Simulation summary

Mg₆Y₃ScCo₄ [Cm, no. 8]
functional: SevenNet-l3i5 (machine-learned potential)
volume: 21.3 Å³/atom

Mo3Al2C [P4132], Ge substituting for C, 1 in 4
functional: LDA
density of states within about 0.4 eV of the Fermi level: 0.637 states/eV per atom

Pd₆Ag₂Cu₃ [R3̄m, no. 166], Cd_Pd center (next to 3 Ag and 9 Pd), 16.7% Cd
functional: r2SCAN
density of states within about 0.4 eV of the Fermi level: 0.531 states/eV per atom

CsK₂InCl₆ [R3, no. 146], V_In× center, 40-atom cell
functional: HSE06
calculated widest gap near the Fermi level: 2.519 eV
calculated gap between filled and empty levels: 2.519 eV
net spin moment of the cell: 3 μB
largest spin moment on one atom: 0.456 μB

Mo₂SSeTe₂, Cl_Se center in a sheet, 1 in 6
functional: r2SCAN
remark: doubtful
work function: 4.03 eV

(0 0 1) YNi₂Zn₄ surface [P4₂/mnm, no. 136], 6.0 Å film
functional: optPBE-vdW
density of states within about 0.2 eV of the Fermi level: 0.514 states/eV per atom

In4Al2B2Sb7As [Imm2]
functional: r2SCAN
density: 5.331 g/cm³
mean distance to the nearest neighbour: 2.528 Å
lattice constant a: 8.556 Å
lattice constant b: 8.598 Å
lattice constant c: 12.38 Å
mean distance from As to its nearest neighbour: 2.396 Å

HfAg₄Zn₅ [P4/mmm, no. 123]
functional: PET-MAD-S 1.6 (machine-learned potential)
volume: 16.0 Å³/atom

Ge₇SiC₄ [P3m1, no. 156], V_C× center (site 1 of 4), 36-atom cell, from the pure elements
functional: PET-OMAD-S (machine-learned potential)
formation energy: -2.68 eV

(0 0 1) Ti₂Sn surface [Cmcm, no. 63], 4.4 Å film
functional: BEEF-vdW
work function: 4.25 eV

Ba3Ir4Ge16 [Fmmm], neutral Ge vacancy (site 1 of 4), 46-atom cell, from the pure elements
functional: PBEsol
formation energy: 0.81 eV

YbCu₂Si₂ [I4/mmm, no. 139]
functional: HSE06
remark: doubtful: it includes the strain energy of another functional's geometry
formation energy: -0.40 eV/atom